Task: estimate the transition-state theory on rev-vdW-DF2//r²SCAN+rVV10 result for the reaction O-H* + LaCp3 → O-La(C5H5)2* + CpH (LaCp3 = tris(cyclopentadienyl)lanthanum) at a full inhibitor layer of aniline (bound by aniline + OH* → C6H6N* + H2O; 4.2 per nm²) on a-HfO2 with a surface OH coverage of 6.7 per nm² (surface cell area 1.19 nm², p = 10 Pa) (remark: not checked against measurements; a surface atom is drawn up, over an unknown barrier; an unconfirmed saddle; one patch of a glass that a learned potential made; with estimated vibrations).
Answer: log10 k_fwd (k_fwd in s⁻¹, adsorbed reactant) at 250 °C -12.8